First-principles data

| compound | case | method | remark | result |
|---|---|---|---|---|
| amorphous 4:1:1 indium-gallium-zinc oxide | O atom (of those within 4 Å) whose 1s level changes most at an O vacancy (charge +2) | r2SCAN ΔSCF | not checked against measurements; a learned potential made the glass; without the cell's charged background, about 0.2 eV higher per unit of positive charge; some sites include a lasting rearrangement of the glass | core-level O 1s binding-energy shift (relative to its element's mean in the defect-free film, mean over 31 sites) 0.35 eV; core-level O 1s binding-energy shift (relative to its element's mean in the defect-free film, lowest of 31 sites) -0.74 eV; core-level O 1s binding-energy shift (relative to its element's mean in the defect-free film, highest of 31 sites) 1.06 eV; core-level O 1s binding-energy shift (relative to its element's mean in the defect-free film, mean over the 5 sites where it's bonded to 2 In and 1 Ga) 0.49 eV; core-level O 1s binding-energy shift (relative to its element's mean in the defect-free film, mean over the 4 sites where it's bonded to 2 In, 1 Ga and 1 Zn) 0.70 eV; core-level O 1s binding-energy shift (relative to its element's mean in the defect-free film, mean over the 5 sites where it's bonded to 3 In) 0.07 eV |
| amorphous ternary oxide containing gallium and zinc in a mole ratio of 1 to 2 | O atom (neighbours Ga at 1.82 Å (which has 4 O), Ga at 1.89 Å (4 O), Zn at 2.00 Å (4 O)), quenched, defect-free, sample ID 5 | HSE06 ΔSCF on r2SCAN geometries | not checked against measurements; a learned potential made the glass | core-level O 1s binding-energy shift (relative to its element's mean in the defect-free film) 0.30 eV |
| amorphous ternary oxide containing indium and zinc in a mole ratio of 1 to 5 | O atom (neighbours Zn at 1.86 Å (which has 3 O), Zn at 1.95 Å (4 O), Zn at 2.14 Å (4 O), In at 2.17 Å (5 O); 2.46 Å from the defect) at an O vacancy (charge +2; the missing O was bonded to 1 In and 3 Zn; nearest metals Zn at 2.0 Å, Zn at 2.2 Å, Zn at 2.5 Å, In at 2.6 Å and In at 3.3 Å) | LAK ΔSCF on r2SCAN geometries | not checked against measurements; a learned potential made the glass; without the cell's charged background, about 0.2 eV higher per unit of positive charge | core-level O 1s binding-energy shift (relative to its element's mean in the defect-free film) 0.53 eV |
| hydroxylated wurtzite ZnO(101̄0) bearing terminal OH, bridging OH and H₂O at 3.0, 3.0 and 3.0 per nm² respectively | O atom (in ClMoO2; bonded to Mo; one of 2 alike) of reacted MoO2Cl2 (split into ClHMoO3 (with OH from the slab, with no bond to the surface) and Cl (on Zn)), 0.75 nm⁻² coverage | PBEsol ΔSCF on r2SCAN+rVV10 geometries | not checked against measurements; other products may be lower; less sure, as electrons probably drifted into a level that the hole pulls down | core-level O 1s binding-energy shift (relative to O bonded to Mo in gaseous MoO2Cl2) -2.37 eV |
| amorphous ternary oxide containing indium and gallium in a mole ratio of 3 to 1 | O atom (of those within 4 Å) whose 1s level changes most at an O vacancy holding one H (charge +1) | r2SCAN ΔSCF | not checked against measurements; a learned potential made the glass; without the cell's charged background, about 0.2 eV higher per unit of positive charge; some sites aren't minima in HSE06; some sites include a lasting rearrangement of the glass | core-level O 1s binding-energy shift (relative to its element's mean in the defect-free film, mean over 24 sites) 0.20 eV; core-level O 1s binding-energy shift (relative to its element's mean in the defect-free film, lowest of 24 sites) -0.53 eV; core-level O 1s binding-energy shift (relative to its element's mean in the defect-free film, highest of 24 sites) 0.82 eV; core-level O 1s binding-energy shift (relative to its element's mean in the defect-free film, mean over the 4 sites where it's bonded to 2 In and 1 Ga) 0.10 eV; core-level O 1s binding-energy shift (relative to its element's mean in the defect-free film, mean over the 4 sites where it's bonded to 3 In) -0.03 eV; core-level O 1s binding-energy shift (relative to its element's mean in the defect-free film, mean over the 5 sites where it's bonded to 3 In and 1 Ga) 0.33 eV |
| amorphous Al₂O₃ on an amorphous InGaZnO₄ substrate | O atom (bonded to 2 Ga at 1.89 to 1.97 Å and 1 Zn at 2.03 Å; 2.3 Å from the defect's centre; 2.3 Å into the amorphous InGaZnO4 from the interface) at N on O's site with added H (charge 0; 0.7 Å into the amorphous InGaZnO4 from the interface) in a stack | r2SCAN ΔSCF on HSE06 geometries | atoms' shifts narrowly missed their lab check; one small model of the interface; includes a wider rearrangement of the stack | core-level O 1s binding-energy shift (relative to the mean line inside the amorphous InGaZnO4 without the defect) -0.52 eV |
| amorphous 1:2:1 indium-gallium-zinc oxide | O atom (neighbours Ga at 1.86 Å (which has 4 O), Ga at 1.88 Å (4 O), Zn at 1.90 Å (3 O); 2.85 Å from the defect) at an O vacancy (charge +2; the missing O was bonded to 1 In, 1 Ga and 2 Zn; nearest metals Ga at 2.5 Å, In at 2.6 Å, Zn at 2.6 Å, Zn at 3.4 Å and Ga at 3.5 Å) | LAK ΔSCF on r2SCAN geometries | not checked against measurements; a learned potential made the glass; without the cell's charged background, about 0.2 eV higher per unit of positive charge | core-level O 1s binding-energy shift (relative to its element's mean in the defect-free film) 1.01 eV |
| Al₂O₃ on the Ga-terminated (001) face of GaAs | O atom (bonded to 1 Al at 1.81 Å and 2 Ga at 1.91 Å; 1.9 Å from the defect's centre; 0.3 Å into the amorphous Al2O3 from the interface) at a Ga dangling bond (backed by two As and one O) (charge 0; spin moment 1 μB; 0.5 Å into the GaAs from the interface) in a stack | HSE06 ΔSCF | atoms' shifts narrowly missed their lab check; one small model of the interface; the mean of any spin-split line | core-level O 1s binding-energy shift (relative to the mean line inside the amorphous Al2O3 without the defect) -1.23 eV |